Simulation summary

Q: What does r2SCAN give for intermetallic Sc3CoCu2 [Cmmm, orthorhombic]?
A: The computed bandgap is 0.00 eV.

Q: What does PBEsol give for the C14 Laves phase ScTc2 (10-10) surface [P6_3/mmc, hexagonal] (9.0 Å thick film)?
A: The DOS near EF (about ±0.2 eV) is 0.889 states/eV per atom.